PBEsol predicts that a neutral Zn vacancy in MgZnGe2O6 in R3 (40-atom cell) has a mean outward shift of the defect site's first shell of neighbours of 0.081 Å and a largest shift of a host atom of 0.125 Å. PBE gives a (110)-oriented surface of Heusler ScCu₂In in Fm3̄m (d_slab = 8.9 Å) a work function of 3.95 eV.